First-principles data

formula & space group & case & theory & cubic forces at classical thermal displacements percent of harmonic & four phonon percent of heat carrying phonons scattering & tunnelling percent of conductivity \\
\hline
YAg2InO4 & P-3m1 & at 600 K & r²SCAN & 29 & 25 & 5 \\
Sr$_{2}$MnSn$_{2}$O$_{8}$ & No. 12 & 600 K & r2SCAN+U & 21 & 7 & 8 \\